Calculated properties

Ru on Si(111)
functional: r²SCAN with HSE06 band edges
φ_Bn: 0.597 eV
φ_Bp: 0.522 eV
measured: Ru on Si: Schottky barrier for electrons = 0.76 eV (300 K, n-type; average where reported values spread)

P63/mmc Ti2AlN(10-10) on F-43m AlSb(110)
functional: r²SCAN+rVV10 with HSE06 band edges
remark: this method failed a lab check: a barrier's change between two metals on one substrate
φ_Bn: 1.00 eV
φ_Bp: 0.551 eV

Sb on CdSe(000-1)
functional: r²SCAN with HSE06 band edges
remark: this method failed a lab check: a barrier's change between two contacts on one III–V crystal; this method failed a lab check: a barrier's change between two nitrides or other such compounds on Si or Ge
φ_Bn: 0.905 eV
φ_Bp: 0.509 eV

film of hexagonal WN (10-12) on zinc-blende BeTe (100)
functional: r²SCAN+rVV10 with HSE06 band edges
remark: this method failed a lab check: a barrier's change between two metals on one substrate
φ_Bn: 0.912 eV
φ_Bp: 1.47 eV

Pm-3m ScPt(110) on R-3c InF3(10-11)
functional: r²SCAN+rVV10 with HSE06 band edges
remark: this method failed a lab check: a barrier's change between two metals on one substrate
φ_Bn: 0.135 eV
φ_Bp: 6.30 eV

film of fcc Al (100) on cubic KBr (100)
functional: r²SCAN+rVV10 with HSE06 band edges
remark: this method failed a lab check: a barrier's change between two metals on one substrate
φ_Bn: 2.75 eV
φ_Bp: 2.77 eV

Tl on GaP (001)
functional: r²SCAN with HSE06 band edges
remark: this method failed a lab check: a barrier's change between two contacts on one III–V crystal; this method failed a lab check: a barrier's change between two nitrides or other such compounds on Si or Ge
φ_Bn: 1.57 eV
φ_Bp: 0.669 eV

film of cementite-type Cr₃C (011) on cubic ZnS (110)
functional: r²SCAN+rVV10 with HSE06 band edges
remark: this method failed a lab check: a barrier's change between two metals on one substrate
φ_Bn: 1.06 eV
φ_Bp: 2.34 eV

Y (0001) in contact with YF₃ (001)
functional: r²SCAN+rVV10 with HSE06 band edges
φ_Bn: 2.66 eV

Ag (111) in contact with rutile-structured TiO₂ (101)
functional: r²SCAN+rVV10 with HSE06 band edges
φ_Bn: 0.435 eV
measured: Ag on TiO2: Schottky barrier for electrons = 0.9 eV (film, approximate, after annealing in air at 250 C, I-V)

Pt on AlSb (001)
functional: r²SCAN with HSE06 band edges
remark: this method failed a lab check: a barrier's change between two contacts on one III–V crystal; this method failed a lab check: a barrier's change between two nitrides or other such compounds on Si or Ge
φ_Bn: 1.26 eV
φ_Bp: 0.312 eV
measured: Pt on AlSb: Schottky barrier for holes = 0.58 eV (p-type)

film of cubic TaC (100) on SiC (110) (F-43m)
functional: r²SCAN+rVV10 with HSE06 band edges
remark: this method failed a lab check: a barrier's change between two metals on one substrate
φ_Bn: 0.483 eV
φ_Bp: 1.74 eV

film of cubic Nb₃Ge (111) on hexagonal BN (0001)
functional: r²SCAN+rVV10 with HSE06 band edges
remark: this method failed a lab check: a barrier's change between two metals on one substrate
φ_Bn: 1.98 eV
φ_Bp: 3.53 eV

film of body-centered tetragonal In (101) on cubic C (111)
functional: r²SCAN+rVV10 with HSE06 band edges
remark: this method failed a lab check: a barrier's change between two metals on one substrate
φ_Bn: 4.10 eV
φ_Bp: 1.21 eV
measured: In on C (diamond): Schottky barrier for holes = 0.81 eV ((001) face, hydrogen-terminated surface, I-V)

film of antiperovskite Ti₃AlN (100) on rock-salt MgO (100), fit 2
functional: r²SCAN+rVV10 with HSE06 band edges
remark: this method failed a lab check: a barrier's change between two metals on one substrate
φ_Bn: 2.36 eV
φ_Bp: 4.33 eV

film of tetragonal MoSi₂ (101) on tetragonal BPO₄ (100)
functional: r²SCAN+rVV10 with HSE06 band edges
remark: this method failed a lab check: a barrier's change between two metals on one substrate
φ_Bn: 2.70 eV
φ_Bp: 6.94 eV